Simulation summary

Formula  Theory  Remark  Result
a single Ir adatom on Co(0001) under 1.5% of biaxial compression  transition-state theory on RPBE  not checked against measurements; only a scale, as the barrier is under 3 kT  hopping rate per path in the easiest direction at 400 °C 1.6e+11 s⁻¹
single Ru adatom on the Cu(100) surface alloy with 25 at.% Mn in the outermost layer  transition-state theory on r2SCAN+rVV10 with PBEsol's prefactor  not checked against measurements; functionals disagree on its spin; the added element's arrangement is assumed  hopping rate per path in the easiest direction at 25 °C 190 s⁻¹; hopping rate per path in the easiest direction at 100 °C 22000 s⁻¹; hopping rate per path in the easiest direction at 250 °C 5e+06 s⁻¹; hopping rate per path in the easiest direction at 400 °C 1e+08 s⁻¹
Mo adatom on pseudomorphic 2 ML Ir/Rh(111)  transition-state theory on PBEsol  not checked against measurements; the added element's arrangement is assumed  hopping rate per path in the easiest direction at 25 °C 1500 s⁻¹; hopping rate per path in the easiest direction at 100 °C 120000 s⁻¹; hopping rate per path in the easiest direction at 250 °C 1.6e+07 s⁻¹; hopping rate per path in the easiest direction at 400 °C 2.5e+08 s⁻¹
single Mo adatom on the Ru(0001) surface alloy with 25 at.% Cu in the outermost layer  transition-state theory on r2SCAN+rVV10  not checked against measurements; the program warned about an electronic state; the slab's magnetism may be an artefact; the added element's arrangement is assumed  hopping rate per path in the easiest direction at 25 °C 1e-10 s⁻¹; hopping rate per path in the easiest direction at 100 °C 3.4e-06 s⁻¹; hopping rate per path in the easiest direction at 250 °C 0.48 s⁻¹; hopping rate per path in the easiest direction at 400 °C 350 s⁻¹
Cu adatom on pseudomorphic 2 ML Ag/Mo(110)  transition-state theory on r2SCAN+rVV10  not checked against measurements; probably depends on the cell's size; the added element's arrangement is assumed  hopping rate per path in the easiest direction at 25 °C 1.8e+07 s⁻¹; hopping rate per path in the easiest direction at 100 °C 2e+08 s⁻¹; hopping rate per path in the easiest direction at 250 °C 3.2e+09 s⁻¹; hopping rate per path in the easiest direction at 400 °C 1.5e+10 s⁻¹
a single Al adatom on Si(111), with one Cl on each top Si atom  transition-state theory on r2SCAN+rVV10  this method missed its lab check on barriers; may depend on the cell and k-mesh; only a scale, as the barrier is under 3 kT  hopping rate per path in the easiest direction at 400 °C 2.3e+11 s⁻¹
single Ru adatom on a 1-ML pseudomorphic Ti overlayer on Ta(110)  transition-state theory on RPBE with PBEsol's prefactor  not checked against measurements; the added element's arrangement is assumed  hopping rate per path in the easiest direction at 25 °C 8.6e+06 s⁻¹; hopping rate per path in the easiest direction at 100 °C 9.6e+07 s⁻¹; hopping rate per path in the easiest direction at 250 °C 1.5e+09 s⁻¹; hopping rate per path in the easiest direction at 400 °C 7e+09 s⁻¹
a single Ru adatom on W(110) with Cu in a quarter of its top layer  transition-state theory on PBEsol with r2SCAN+rVV10's prefactor  not checked against measurements; the added element's arrangement is assumed  hopping rate per path in the easiest direction at 25 °C 6.1e-09 s⁻¹; hopping rate per path in the easiest direction at 100 °C 8.4e-05 s⁻¹; hopping rate per path in the easiest direction at 250 °C 4.4 s⁻¹; hopping rate per path in the easiest direction at 400 °C 1800 s⁻¹